Formula & Symmetry & Functional & Principal EFG component Vzz at the Th site [×10²¹ V/m²] & (Vxx − Vyy)/Vzz at the Th site & Th NQCC (absolute value) [MHz] & Maximum thorium nuclear quadrupole resonance (NQR) frequency [MHz] \\
\hline
K2 S3 Th1 & C2/m & r²SCAN+rVV10 & 6.28 & 0.26 & 472 & 140 \\